Calculations on a nitrogen-for-boron substitution in GaTa5B2 (No. 69) (1 in 8) with PET-OMAD-S (machine-learned potential) yield a substitution energy of 0.57 eV. Calculations on N substituting for C (site 1 of 4) in Ge11SiC4 (Pm) (1 in 8) with revTPSS (remark: doubtful: it includes the strain energy of another functional's geometry) yield a substitution energy of -0.04 eV. With HSE06+D3(BJ), we obtain for an arsenic-for-sulfur substitution (site 1 of 3) in Sn2HfS6 (No. 164) (1 in 24) (remark: doubtful: it includes the strain energy of another functional's geometry) a substitution energy of 2.46 eV. With HSE06, we obtain for a cadmium-for-zinc substitution in ZnSrOTe (No. 4) (1 in 8) a substitution energy of 0.48 eV. Calculations on an aluminum-for-nickel substitution in Ni2HfSi2 (No. 139) (1 in 10) with r²SCAN yield a substitution energy of 1.01 eV. With PBEsol, we obtain for a ruthenium-for-vanadium substitution in L12 Co3V (1 in 8) a substitution energy of 1.74 eV. Calculations on a gallium-for-zinc substitution in Zn2Au3Sr (No. 191) (1 in 12) with PET-MAD-S 1.6 (machine-learned potential) yield a substitution energy of -0.01 eV. With vdW-DF2, we obtain for an indium-for-gallium substitution (site 2 of 2) in ordered Ga0.75Al0.25P (No. 121) (1 in 15) (remark: doubtful: it includes the strain energy of another functional's geometry) a substitution energy of 0.55 eV. Calculations on a scandium-for-tantalum substitution in MoTaN (No. 129) (1 in 8) with r2SCAN-L (remark: doubtful: it includes the strain energy of another functional's geometry) yield a substitution energy of -1.72 eV. Calculations on a selenium-for-oxygen substitution (site 1 of 2) in PbZrCa2O6 (No. 146) (1 in 24) with PBEsol yield a substitution energy of 4.42 eV. Calculations on As substituting for Si (site 2 of 2) in Pd2Si (P31m) (1 in 9) with HSE06 yield a substitution energy of 0.64 eV. Calculations on a substitutional calcium atom (12-fold site) in A15 wolfram (1 in 32) with LDA (remark: doubtful: it includes the strain energy of another functional's geometry) yield a substitution energy of 4.35 eV. With WC, we obtain for a calcium-for-barium substitution in Ag2BaSb2 (No. 67) (1 in 6) (remark: doubtful: it includes the strain energy of another functional's geometry) a substitution energy of 1.00 eV. Calculations on a boron-for-nitrogen substitution in BiRhBa2N (No. 123) (1 in 6) with HSE06 yield a substitution energy of 2.13 eV. Calculations on a niobium-for-tellurium substitution in tellurium(VI) oxide (TeO3) (No. 182) (1 in 12) with PBEsol yield a substitution energy of -5.07 eV. With r²SCAN, we obtain for an yttrium-for-indium substitution in hexagonal GaInO3 (1 in 6) a substitution energy of -4.81 eV. With r²SCAN, we obtain for Ba substituting for La in La2Ru3Fe (R-3m) (1 in 8) (remark: doubtful: it includes the strain energy of another functional's geometry) a substitution energy of 1.90 eV. With r²SCAN, we obtain for a rhenium-for-sulfur substitution (site 1 of 3) in Cu2C3S3 (No. 2) (1 in 12) a substitution energy of 4.93 eV. Calculations on a rhenium-for-cadmium substitution in chalcopyrite cadmium tin diphosphide (No. 122) (1 in 10) with HSE06 (remark: doubtful: it includes the strain energy of another functional's geometry) yield a substitution energy of 2.36 eV. With SevenNet-0 (machine-learned potential), we obtain for a gallium-for-platinum substitution in L12 AlPt3 (1 in 24) a substitution energy of -0.73 eV. With r²SCAN, we obtain for Ag substituting for Pt in Fe6CoPt (Pmmm) (1 in 4) a substitution energy of 1.98 eV. Calculations on a beryllium-for-bismuth substitution (3-fold site) in pilsenite (Bi4Te3) (1 in 16) with MACE-MPA-0+D3(BJ) (machine-learned potential) yield a substitution energy of 2.02 eV. With r2SCAN+SOC, we obtain for a gold-for-silver substitution in Cu2Ag (No. 227) (1 in 8) a substitution energy of -0.24 eV. With rev-vdW-DF2, we obtain for an indium-for-tin substitution (next to 3 Ge and 1 Si) in SnGe4Si (No. 6) (1 in 4) (remark: doubtful: it includes the strain energy of another functional's geometry) a substitution energy of 0.28 eV.